DFT results

formula	symmetry	system	theory	remark	result
Au4Pd2Sr(100) surface	I4/mmm	10.4 Å film	DFT (PBEsol)	-	work function φ 4.72 eV
Sn2PdMg2	I4_1/amd	-	r2SCAN+D3(BJ)-ATM	-	atomic volume 21.2 A^3/atom
ordered Sc0.5Ga0.125Al0.375N	Cm	substitutional yttrium on the scandium site (Y_Sc) (site 4 of 4), 1 in 8	DFT (PBEsol)	-	theoretical width of the largest electronic gap close to E_F 2.330 eV; theoretical HOMO-LUMO gap 2.330 eV
La8SiGe5	I-4	neutral N interstitial, 28-atom cell, from the pure elements	hybrid DFT (HSE06)	doubtful: it includes the strain energy of another functional's geometry	defect formation energy -0.80 eV
PtSnO4(100) surface	Cmmm	9.8 Å film	DFT (LDA)	-	theoretical E_g 0.00 eV
SnHfSe2Te2(100) surface	C2/m	6.2 Å film	hybrid DFT (HSE06)	-	D(E) averaged from about 0.2 eV below to about 0.2 eV above E_F 0.152 states/eV per atom
ordered Mg0.2Cd0.8S0.6Se0.4	R3m	-	PET-MAD-S 1.6 (machine-learned potential)	-	isotropic shear modulus μ (Hill approximation) 16.39 GPa; E_Hill 44.71 GPa; C11 80.91 GPa; C12 43.14 GPa; C13 38.69 GPa; C33 89.81 GPa
Pd4Te	Fdd2	(010) surface, 13.2 Å film	TM	doubtful: it includes the strain energy of another functional's geometry	surface energy γ 1.08 J/m²
HgAg2SiSe4(100) surface	I-42m	8.8 Å film	DFT (PBEsol)	-	electron affinity (EA) 5.15 eV
Nb2CN	Cmc21	(110) surface, 4.1 Å film	hybrid DFT (HSE06)	-	theoretical E_g 0.00 eV
ordered Cd0.5Zn0.5Te(110) surface	Pmc2_1	3.8 Å film	DFT (r2SCAN)	-	electron affinity (EA) 3.24 eV
CoYGe2(100) surface	Cmcm	6.1 Å film	r2SCAN+rVV10	-	work function φ 4.20 eV
Pb7STe6	P-1	substitutional indium on the lead site (In_Pb) (site 4 of 4), 1 in 14	DFT (PBEsol)	-	substitution energy E_sub 0.51 eV
Zn3S2Te(010) surface	Imm2	11.9 Å film	DFT (PBEsol)	-	electron affinity (EA) 3.76 eV
WGe2	I4/mmm	(101) surface, 9.2 Å film	r2SCAN+SOC	-	work function φ 4.88 eV
ordered Cd0.5Zn0.5O	I-42d	substitutional gallium on the zinc site (Ga_Zn), 1 in 8	rev-vdW-DF2	doubtful: it includes the strain energy of another functional's geometry	substitution energy E_sub -1.20 eV
MgBa2F6	-	(100) film, about 8 Å thick (on the ordered crystal's own axes), with Cl for the outermost F	DFT (PBEsol)	-	average nearest-neighbour interatomic distance 2.248 Å; thickness t measured between outermost atomic centres 8.144 Å; nearest-neighbor distance between a substituted site and the rest of the film 2.920 Å
Sn2Al3RhLa3(10-10) surface	P-62m	6.4 Å film	r2SCAN+SOC	doubtful: it includes the strain energy of another functional's geometry	surface energy γ 0.88 J/m²
Hf4GePN2	P-6m2	(11-20) surface, 8.2 Å film	DFT (PBEsol)	-	surface energy γ 2.05 J/m²
Au12CuIn3	P4/mmm	Sn substituting for In (site 1 of 2), 1 in 6	DFT (r2SCAN)	-	length of lattice vector a 4.171 Å; c lattice constant 16.46 Å; average bond length at the dopant site (12 nearest neighbors) 2.981 Å; lattice volume change on a per-atom basis 0.424 %
Mo5W7	Cmmm	neutral missing tungsten atom (v_W) (site 3 of 3), 24-atom cell, W-rich	DFT (r2SCAN)	-	defect formation energy 3.51 eV
Mn3TaTi2(110) surface	P4/mmm	6.3 Å film	WC	doubtful	net magnetization 0.63 Bohr magnetons per atom
ordered Mg0.5Zn0.5S(010) surface	Pnma	9.1 Å film	SevenNet-0 (machine-learned potential)	-	surface energy γ 0.64 J/m²
GaFeMnV(110) surface	F-43m	6.0 Å film	DFT (PBEsol)	doubtful	net magnetization 0.61 Bohr magnetons per atom
PtBa2(11-20) surface	R-3m	6.8 Å film	WC	-	D(E) averaged from about 0.2 eV below to about 0.2 eV above E_F 0.673 states/eV per atom
ZnNiLa2O6	C2/m	-	HSEsol	-	theoretical width of the largest electronic gap close to E_F 2.025 eV; theoretical HOMO-LUMO gap 2.025 eV
YScGe2O7	C2	neutral Ge vacancy, 33-atom cell	DFT (LDA)	-	net spin magnetic moment per cell 4 μ_B; highest spin magnetic moment among all atomic sites 0.881 μ_B
SnSrBaO4	Cmcm	-	r2SCAN-L	-	theoretical E_g 3.15 eV
ZnAg2Cl4	I-4	substitutional gold on the zinc site (Au_Zn), 1 in 5	DFT (r2SCAN)	-	net spin magnetic moment per cell 1 μ_B; highest spin magnetic moment among all atomic sites 0.244 μ_B
LiCsTeCl6	P312	neutral cesium self-interstitial (Cs_i), 27-atom cell	LC-ωPBE	doubtful: a hybrid seldom loses a moment, so this one has probably kept a false state from its start	theoretical width of the largest electronic gap close to E_F 4.989 eV; theoretical HOMO-LUMO gap 0.000 eV; net spin magnetic moment per cell 0.000 μ_B; highest spin magnetic moment among all atomic sites 0.000 μ_B
AlZnAu2La(100) surface	I-4m2	6.3 Å film	r2SCAN+SOC	-	work function φ 3.82 eV
ordered PbS0.2Se0.4Te0.4	Imm2	-	DFT (r2SCAN)	-	E_form -0.58 eV/atom